{"formula": "Mg2ZnCdTe4", "sg": "Pm", "xc": "HSE06", "theoretical band gap [eV]": 2.38}
{"formula": "calcium aluminum niobium oxide (Ca₂AlNbO₆)", "sg": "I4/m, tetragonal", "case": "same cell size and shape as Sr₂AlNbO₆", "xc": "PBEsol", "lowest zone-centre optic mode frequency (negative when imaginary) [cm-1]": -109.7}
{"formula": "ordered In₁.₅Al₀.₅Se₃", "sg": "Cm, monoclinic", "xc": "HSE06+D3(BJ)", "remark": "doubtful", "electron effective mass [mₑ]": 0.35}
{"formula": "wurtzite BeTe", "case": "+1.5% equibiaxial strain in (112̄0)", "xc": "PBEsol", "ΔE vs. the undeformed cell [meV atom⁻¹]": 3.807, "mean in-plane normal stress in the tension-positive convention [GPa]": 1.992}
{"formula": "ordered PbS₀.₂₅Se₀.₅Te₀.₂₅", "sg": "P4/mmm, tetragonal", "case": "-0.5% equibiaxial strain in (001)", "xc": "AM05", "ΔE vs. the undeformed cell [meV atom⁻¹]": 0.683, "mean in-plane normal stress in the tension-positive convention [GPa]": -0.678}
{"formula": "lanthanum hafnium oxide (La₂Hf₂O₇)", "sg": "C2/m, monoclinic", "experimental value": "La2Hf2O7 (pyrochlore, Fd-3m): density 7.84 g/cm³", "xc": "HSE06", "unit-cell edge length a [Å]": 7.084, "b [Å]": 10.11, "cell parameter along the c axis [Å]": 5.642, "D_calc [g/cm^3]": 6.249, "average nearest-neighbor distance [Å]": 2.045, "conventional unit-cell parameter β [degrees]": 100.9}
{"formula": "ordered La₂Al₂Se₀.₅S₀.₅", "sg": "C2/m, monoclinic", "xc": "r2SCAN", "volume [Å^3/atom]": 26.4}
{"formula": "magnesium molybdenum nitride (MgMoN₂)", "sg": "P6₃/mmc, hexagonal", "case": "shear strain of +6.75% between the [0001] and [112̄0] directions", "xc": "r2SCAN+D3(BJ)", "remark": "without LO-TO splitting", "top zone-centre optical mode [cm-1]": 825}
{"formula": "HgSiF₆", "sg": "R3̄, rhombohedral", "case": "same cell size and shape as HgGeF₆", "xc": "PBEsol", "remark": "without LO-TO splitting", "top zone-centre optical mode [cm-1]": 662}
{"formula": "ordered Al₀.₈₇₅Ga₀.₁₂₅P₀.₃₇₅As₀.₅Sb₀.₁₂₅", "sg": "Pm, monoclinic", "xc": "PBEsol", "bulk modulus K [GPa]": 74}
{"formula": "potassium gallium oxide (KGaO₂)", "sg": "P6₃/mmc, hexagonal", "xc": "SevenNet-l3i5 (machine-learned potential)", "isotropic shear modulus μ (Hill approximation) [GPa]": 46.66, "Young's modulus (Voigt–Reuss–Hill average) [GPa]": 121.6, "stiffness matrix element C11 [GPa]": 181.8, "stiffness matrix element C12 [GPa]": 105.0, "stiffness matrix element C13 [GPa]": 39.08, "stiffness matrix element C33 [GPa]": 201.9}
{"formula": "hafnium zirconium nickel sulfide (HfZrNiS₄)", "sg": "Cm, monoclinic", "case": "+2% biaxial strain parallel to (001), zero out-of-plane strain", "xc": "HISS", "theoretical band gap [eV]": 1.32}
{"formula": "AsSAt", "sg": "P2₁/m, monoclinic", "xc": "HSE03", "volume [Å^3/atom]": 33.6}
{"formula": "Bi₃Ba₆IBr₂", "sg": "C2/m, monoclinic", "case": "same cell size and shape as Sr₆Bi₃IBr₂", "xc": "ωB97X", "theoretical minimum vertical band gap [eV]": 4.909}
{"formula": "rubidium mercury aluminum fluoride (RbHgAlF₆)", "sg": "P312, trigonal", "xc": "r2SCAN", "lowest zone-centre optic mode frequency (negative when imaginary) [cm-1]": 35.44, "mean electronic dielectric constant ε∞": 2.051, "directionally averaged long-wavelength refractive index": 1.432, "birefringence (ne − no)": -0.084}
{"formula": "Sc-Pt-Ag-In compound ScPtAgIn", "sg": "F4̄3m, cubic", "xc": "HSE06", "lowest zone-centre optic mode frequency (negative when imaginary) [cm-1]": 71.50}
{"formula": "TiCuGaAl", "sg": "Pmmm", "xc": "HSE06", "density of states N(E) averaged over approximately EF ± 0.2 eV [states/eV per atom]": 0.315, "average electron speed at the Fermi level [10⁵ m/s]": 6.181, "isotropic shear modulus μ (Hill approximation) [GPa]": 77.43, "Young's modulus (Voigt–Reuss–Hill average) [GPa]": 192.3, "Poisson's ratio νH in the Hill approximation": 0.242, "speed of sound (longitudinal, polycrystalline) [km/s]": 6.175}
{"formula": "ordered La₂GaSn₁.₅Ge₁.₅", "sg": "C2, monoclinic", "xc": "r2SCAN", "remark": "without LO-TO splitting", "top zone-centre optical mode [cm-1]": 231}
{"formula": "Sn2SeS3", "sg": "R-3m", "case": "-2.4% biaxial strain in the (0001) plane", "xc": "SCAN+rVV10", "volume [Å^3/atom]": 23.2}
{"formula": "Pt-Ni-Cu compound PtNiCu₂", "sg": "I4̄m2, tetragonal", "xc": "r2SCAN", "remark": "doubtful", "average electron speed at the Fermi level [10⁵ m/s]": 2.026}
{"formula": "Sn6STe5", "sg": "P-3m1", "case": "-4.5% biaxial strain in the (10-10) plane", "xc": "PET-OMat-S (machine-learned potential)", "volume [Å^3/atom]": 30.0}
{"formula": "scheelite-type VLuO₄", "sg": "I4₁/a, tetragonal", "case": "+1% equibiaxial strain in (110)", "xc": "r2SCAN", "static k value": 16.3}
{"formula": "titanium gallium carbide (Ti₆Ga₂C)", "sg": "P4/mmm, tetragonal", "case": "+1% uniaxial deformation along [001]", "xc": "PET-MAD-S 1.6 (machine-learned potential)", "volume [Å^3/atom]": 15.1}
{"formula": "lithium hafnium iodide (Li₂HfI₆)", "sg": "R3̄, rhombohedral", "xc": "r2SCAN+D3(BJ)", "volume [Å^3/atom]": 34.0}